Calculated properties

When the ordered Ta$_{0.5}$Nb$_{0.5}$W$_{3}$ (0 1 0) surface in Imm2 (6.7 Å slab) is calculated with PBEsol, the surface energy is 3.50 J/m2.
When the Ni$_{2}$Zn$_{2}$Ge (10-10) surface in P-3m1 (10.2 Å slab) is calculated with LDA (remark: doubtful: it includes the strain energy of another functional's geometry), the surface energy is 1.97 J/m2.
When the Mg$_{2}$RhAu (1 1 0) surface in P4/mmm (6.9 Å slab) is calculated with r²SCAN, the surface energy is 1.31 J/m2.
When the CsAuF$_{6}$ (11-20) surface in R-3m (8.1 Å slab) is calculated with PBEsol, the surface energy is 0.06 J/m2.
We ran PBEsol on the BaAs$_{3}$ (1 1 0) surface in P2$_{1}$/c (9.9 Å slab) and found that its surface energy is 0.43 J/m2.
We ran r²SCAN on the YScTe$_{3}$ (0 1 0) surface in P2$_{1}$/m (6.3 Å slab) and found that its surface energy is 0.64 J/m2.
When the Cd$_{2}$Zn$_{3}$S$_{2}$Se$_{3}$ (11-20) surface in R3m (6.0 Å slab) is calculated with LDA (remark: doubtful: it includes the strain energy of another functional's geometry), the surface energy is 0.50 J/m2.
We ran r2SCAN+rVV10 on the SrMoO$_{4}$ (0 0 1) surface in P2$_{1}$/c (7.0 Å slab) and found that its surface energy is 0.50 J/m2.
When the WFePt$_{2}$ (1 1 0) surface in P4/mmm (7.7 Å slab) is calculated with WC (remark: doubtful: it includes the strain energy of another functional's geometry), the surface energy is 2.79 J/m2.
We ran LDA on the (101) surface of Zr4CoPd in P4/mcc (4.1 Å film) (remark: doubtful: it includes the strain energy of another functional's geometry) and found that its surface energy is 2.12 J/m2.
When the LaIrSn$_{3}$ (1 0 0) surface in I4mm (7.1 Å slab) is calculated with PET-OMAD-S (machine-learned potential), the surface energy is 0.79 J/m2.
When the Ga$_{2}$Al$_{2}$AsSb$_{3}$ (0 1 0) surface in Cm (8.5 Å slab) is calculated with HSE06, the surface energy is 0.58 J/m2.
We ran vdW-DF3-opt1 on the Hf$_{3}$ZnO (1 1 0) surface in Cmcm (9.6 Å slab) (remark: doubtful: it includes the strain energy of another functional's geometry) and found that its surface energy is 2.16 J/m2.
When the (001) surface of LiCaAs in Pnma (7.8 Å film) is calculated with LDA (remark: doubtful: it includes the strain energy of another functional's geometry), the surface energy is 0.91 J/m2.
When the (001) surface of tetragonal Na3SbS4 in P-421c (10.8 Å film) is calculated with MACE-MPA-0 (machine-learned potential), the surface energy is 0.24 J/m2.
When the Ag$_{5}$Se (10-10) surface in P-62m (17.5 Å slab) is calculated with LDA (remark: doubtful: it includes the strain energy of another functional's geometry), the surface energy is 0.98 J/m2.
We ran PET-OMAD-S (machine-learned potential) on the AgSbS$_{2}$ (0 0 1) surface in P2/c (16.2 Å slab) and found that its surface energy is 0.24 J/m2.
When the Cr$_{4}$AlTe$_{8}$ (0 0 1) surface in F-43m (11.1 Å slab) is calculated with MACE-MPA-0 (machine-learned potential), the surface energy is 0.21 J/m2.
We ran r²SCAN on the UCuGa (11-20) surface in P6$_{3}$/mmc (4.6 Å slab) and found that its surface energy is 1.45 J/m2.
When the Fe$_{3}$PtNi$_{2}$ (1 0 0) surface in Pmma (5.5 Å slab) is calculated with BEEF-vdW (remark: doubtful: it includes the strain energy of another functional's geometry), the surface energy is 2.20 J/m2.
We ran LDA on the ordered Mg$_{0.5}$Zn$_{0.5}$O (1 0 0) surface in Pmmn (7.5 Å slab) (remark: doubtful: it includes the strain energy of another functional's geometry) and found that its surface energy is 2.45 J/m2.
We ran HSE06 on the BaAg$_{2}$Te$_{2}$ (0 1 0) surface in Pnma (9.2 Å slab) (remark: doubtful: it includes the strain energy of another functional's geometry) and found that its surface energy is 0.38 J/m2.
When the IrPt$_{3}$Sb$_{8}$ (0001) surface in R-3 (7.5 Å slab) is calculated with PBEsol, the surface energy is 1.16 J/m2.
When the BeHgS$_{2}$ (1 0 0) surface in Pmn2$_{1}$ (3.7 Å slab) is calculated with HSE06, the surface energy is 0.19 J/m2.
When the perovskite YbCoO$_{3}$ (1 0 0) surface (10.8 Å slab) is calculated with r²SCAN, the surface energy is 1.93 J/m2.
When the Ti$_{2}$Pd$_{2}$In (1 0 0) surface in P4/mbm (3.7 Å slab) is calculated with PBEsol, the surface energy is 1.77 J/m2.
We ran MACE-MPA-0 (machine-learned potential) on the scheelite LuNbO$_{4}$ (0 0 1) surface (8.1 Å slab) and found that its surface energy is 0.78 J/m2.
We ran LDA on the Sc$_{3}$Ru$_{2}$Cu (1 1 0) surface in P4/mmm (9.1 Å slab) (remark: doubtful: it includes the strain energy of another functional's geometry) and found that its surface energy is 2.00 J/m2.
When the Hf$_{3}$CuC (1 1 0) surface in Cmcm (12.6 Å slab) is calculated with PBEsol, the surface energy is 2.50 J/m2.
We ran r²SCAN on the RuNi$_{2}$Cu (11-20) surface in P-6m2 (5.1 Å slab) (remark: doubtful: it includes the strain energy of another functional's geometry) and found that its surface energy is 2.46 J/m2.
When the Nb$_{5}$Cu (1 1 0) surface in P4/mmm (9.3 Å slab) is calculated with HSE06 (remark: doubtful: it includes the strain energy of another functional's geometry), the surface energy is 2.32 J/m2.
We ran PBEsol on the CmPd$_{3}$ (1 1 1) surface in Pm-3m (9.4 Å slab) (remark: not the ground state) and found that its surface energy is 1.47 J/m2.